compound & symmetry & case & method & remark & electron effective mass [m_0] \\
\hline
In7GaSe5S3 & Pm & sheet, 1 layer & rVV10 & - & 0.19 \\
SnAt2 & P63mc & 2D sheet, 1 ML & r²SCAN & - & 0.20 \\
Ag2ZnGeSe4 & C2 & - & r²SCAN & - & 0.09 \\
Cs3CrF6 & Fm-3m & - & r²SCAN+rVV10 & - & 1.75 \\
GaSF & Pnnm & 2D sheet, number of layers: 2 & r²SCAN+D3(BJ) & - & 0.33 \\
Cd4SeTe3 & Amm2 & - & GLLB-SC & - & 0.08 \\
Te2O3ClF & P1 & - & r²SCAN+D3(BJ) & - & 0.71 \\
Ba2TeH2 & I4/mmm & - & vdW-DF3-opt2 & - & 0.43 \\
Y3Sc2InN6 & Pmm2 & - & HSE06 & doubtful & 0.29 \\
BaSrPbS4 & P21/m & - & r²SCAN & - & 0.57 \\
BSe & P-3m1 & 2D sheet, number of layers: 2 & HSEsol & - & 0.33 \\
BaCaTi2O6 & Pmm2 & - & r²SCAN+rVV10 & - & 0.72 \\
NaAg2Bi3ZrS8 & C2/m & - & PBEsol & doubtful & 0.25 \\
BiSbSi2O7 & C2 & - & BEEF-vdW & - & 0.79 \\
CsRbK2Pt2Te4 & C2 & - & HISS & doubtful & 0.44 \\
SrAl2Te4 & P4/nbm & - & PBEsol & - & 0.26 \\